Computed values

Calculations on the band of the Si-O stretch of O bonded to Al and Si (mixed with the Al-O stretch of O bonded to Al and Si; one mode per cell) at the reacting site after the step O-H* + SiMe3(NMe2) → O-SiMe3* + HNMe2 on amorphous Al2O3 with 7.2 OH per nm² (1.1 nm² cell) with r2SCAN+rVV10 (remark: one small patch, and a learned potential made the glass; the product may have lower forms) yield a portion of the band attributable to the stated motion of 61 %.